Computed values

[DFT (PBEsol)] ZnO (F-43m): bulk modulus = 147 GPa; vs experiment: ZnO (zincite, P63mc): bulk modulus = 143.5 GPa (single crystal, 298 K, adiabatic)
[DFT (PBEsol)] wurtzite BN, pressure: 5 GPa: bulk modulus = 404 GPa; vs experiment: BN (wurtzite, P63mc) at ambient pressure: bulk modulus = 375 GPa